First-principles data

Task: estimate the r2SCAN+D4 result for orthorhombic InAlGa2P2Bi2 in Amm2 (remark: doubtful: it includes the strain energy of another functional's geometry).
Answer: energy of mixing from InGa3P2Bi2 and InAl3P2Bi2 in the Amm2 structure 2.638 meV/atom